Computed values

Formula	Symmetry	System	Method	Remark	Surface energy γ [J/m^2]
thorium ruthenium silicide ThRu2Si2	Fddd, orthorhombic	(111) face	r²SCAN	-	1.62
intermetallic Zr2WRe3(10-10) surface	R-3, rhombohedral	-	r²SCAN	-	2.98
NaLiZnGeO4	I-4	(001) surface	r2SCAN+rVV10	-	1.06
SrLaAlGeO6	P4mm	(100) surface	GGA-PBEsol	-	1.47
titanium niobium iridium boride TiNbIr2B5	P-3m1, trigonal	(10-12) face	r²SCAN	-	2.56
intermetallic TiTa2(001) surface	P42/mnm, tetragonal	-	r²SCAN	-	2.45
LiZnBeAlSe4(110) surface	Pc, monoclinic	-	r2SCAN+rVV10	-	0.46
K2Ta2MoTeO12	C2	(111) surface	r²SCAN	-	0.83
X1-lutetium monosilicate(100) surface	-	-	r²SCAN	-	0.78
Ba3SnGe3Se(011) surface	Pnma, orthorhombic	-	r²SCAN	perhaps lowered by a distortion	0.49
intermetallic HfAu(001) surface	P4/nmm, tetragonal	-	r²SCAN	-	1.49
Ni2Pt3Ag2	I4/mmm	(001) surface	r²SCAN	-	1.11